DFT results

We ran r2SCAN meta-GGA on MgRuO3 in P6322, no. 182 and found that its calculated bandgap is 0.00 eV.

When the Sc4Zn3Al (11-20) surface in R-3m, no. 166 (9.4 Å thick) is calculated with r2SCAN meta-GGA, the surface energy is 1.46 J m-2.

When YV2Al4 in I4/mmm, no. 139 is calculated with DFT (PBEsol), the near-Fermi-level density of states (DOS, window half-width ≈ 0.4 eV) is 0.737 states/eV per atom.

We ran WC on TaVPd6 in P4/mmm, no. 123 (remark: doubtful: the average over energy may be far from the value at the Fermi level itself, and can even change the other way) and found that its spin polarization P close to the Fermi level is 81.28 %.

When the (100) surface of CaMgGa2Al in I-4m2 (8.5 Å film) is calculated with DFT (PBEsol), the surface energy is 1.01 J m-2.

We ran HISS+SOC on the AgCuAl2Se4 (100) surface in I-42m, no. 121 (14.0 Å thick) and found that its calculated bandgap is 1.66 eV.

When a neutral O vacancy (next to 1 Ta and 2 V) in VTaO4 in I-4m2 (30-atom cell, from the pure elements) is calculated with r2SCAN meta-GGA, the ΔE_f is 5.38 eV.

We ran HSE06 hybrid DFT on Mo3VS3Te5 in P1, no. 1 and found that its near-Fermi-level density of states (DOS, window half-width ≈ 0.4 eV) is 0.226 states/eV per atom.